RPBE ΔSCF on r2SCAN+rVV10 geometries run on bare (110)-oriented molybdenum surface, In atom (bonded to 3 C, and to 3 Mo of the surface) of intact adsorbed InMe3, surface coverage 0.89 nm⁻² (remark: its lab check passed, but had no case like this; partly dissociated, with a bond stretched by over 18%; its calibration, in a metal, may not carry over; at best metastable, as a reacted form is lower) finished: In 3d5/2 binding energy (referenced to the Fermi level, calibrated to one measured line) = 443.53 eV
a mean-field microkinetic model on rev-vdW-DF2 (worse than guessing on published processes) run on thermal ALD of Al3Ti on Al-terminated Al3Ti(110) from TiF4, then AlCl3, then H2, doses: 10 Pa for 2 s then 100 Pa for 10 s then 100 Pa for 10 s, with 5 s purges (remark: this model missed its lab check; saturation is unsure, as dense layers rebuild the surface; etching; that may be false, as this functional puts deposition too far uphill; the outcome rests on a by-product's vapour pressure, which is very unsure) finished: net Al deposition per ALD cycle at 300 °C = -1.4 atoms/nm², net Ti deposition per ALD cycle at 300 °C = -0.47 atoms/nm²
HSE06 on r2SCAN+rVV10 geometries run on polar orthorhombic (Pca21) ZrO2 with Ti on 6.25% of the cation sites, (111) film at +2% biaxial strain, one quasi-random Zr30Ti2O64 cell, uniform polarization reversal with oxygen crossing the cation planes, through Pbcm (remark: not checked against measurements) finished: transition-state energy for polarization switching, relative to the initial polar state = 183.0 meV per formula unit
HSE06 on r2SCAN+rVV10 cells run on SiO2, amorphous phase (remark: a learned potential made the glass) finished: calculated electronic gap with band tails included = 7.50 eV
PBEsol + Boltzmann transport with a constant mean free path run on YIr3B2 [P6/mmm], r2SCAN structure (remark: not checked against measurements) finished: Δρ⊥/ρ0 (orbital, averaged over three axes, Bλ = 100 T·nm) = 1.9 %, Δρ⊥/ρ0 (orbital, averaged over three axes, Bλ = 1000 T·nm) = 45 %, orbital Δρ∥/ρ0 averaged over three axes at Bℓ = 100 T·nm = 0.83 %, orbital Δρ∥/ρ0 averaged over three axes at Bℓ = 1000 T·nm = 13 %
ωB97M-V//ωB97X-D3(BJ) run on the gas-phase dissociation MnCl(CO)5 → MnCl(CO)4 + CO (remark: not checked against measurements) finished: bond dissociation energy D_0 = 1.07 eV
PBE0-D4//rev-vdW-DF2 run on FeRu2(CO)12 (solid), molecular crystal, space group Aea2, 4 formula units per primitive cell (remark: the same calculation in rev-vdW-DF2 missed its lab check on differences between like compounds) finished: sublimation energy excluding zero-point and thermal contributions = 102.0 kJ/mol, subl. enthalpy (298 K, ΔE_static − 2RT approximation) = 97.0 kJ/mol, D4 term of the sublimation energy excluding zero-point and thermal effects = 120.2 kJ/mol
ωB97X-D3(BJ) run on gaseous NbO2⁺, singlet, cation of: niobium dioxide finished: harmonic vibrational frequency of mode 1 of 3 (ascending order) = 404 cm^-1, harmonic vibrational frequency of mode 2 of 3 (ascending order) = 1068 cm^-1, harmonic vibrational frequency of mode 3 of 3 (ascending order) = 1132 cm^-1